DFT results

We ran HSE on the (11-20) AuIn2SnBi surface (P3m1) (slab thickness = 4.5 Å) and found that its computed band gap is 0.00 eV.
We ran DFT-LDA on the (100) In3PAs2 surface (Imm2) (slab thickness = 8.5 Å) and found that its ionization energy is 5.12 eV.
We ran DFT-LDA on the (100) surface of Hg5S2Te3 (I-4m2) (6.7 Å film) (remark: doubtful: it includes the strain energy of another functional's geometry) and found that its surface energy is 0.28 J/m2.
When S on the P site in SrAuP (Immm) (1/8 substitution) is calculated with r²SCAN, the lattice constant a is 4.333 Å, the lattice constant b is 7.795 Å, the lattice constant c is 8.395 Å, the mean distance from the doped site to its 3 nearest neighbours is 2.685 Å and the change in volume per atom is 1.935 %.